Computed values

compound  space group  theory  result
Y3Sc2InN6  P2/m  PET-OMat-S+D3(BJ) (machine-learned potential)  VRH shear modulus G 114.3 GPa; Hill-averaged Young's modulus 280.7 GPa; Poisson's ratio (Voigt–Reuss–Hill average) 0.228; polycrystalline longitudinal sound velocity 7.430 km/s; transverse sound velocity v_t of the polycrystalline aggregate 4.410 km/s; Debye temperature derived from elastic moduli 617.1 K
ZrTiCo2As2  P-4m2  PET-OMat-S+D3(BJ) (machine-learned potential)  VRH shear modulus G 93.02 GPa; Hill-averaged Young's modulus 233.9 GPa; C11 286.9 GPa; C12 100.4 GPa; C13 94.89 GPa; C33 291.1 GPa
intermetallic IrRhNiAl3  P3m1  MACE-MPA-0 (machine-learned potential)  VRH shear modulus G 70.00 GPa; Hill-averaged Young's modulus 188.1 GPa; C11 323.7 GPa; C12 147.9 GPa; C13 126.2 GPa; C33 356.9 GPa
InBSb2  P3m1  PET-MAD-S 1.6 (machine-learned potential)  VRH shear modulus G 27.96 GPa; Hill-averaged Young's modulus 71.49 GPa; C11 77.49 GPa; C12 26.21 GPa; C13 40.74 GPa; C33 140.9 GPa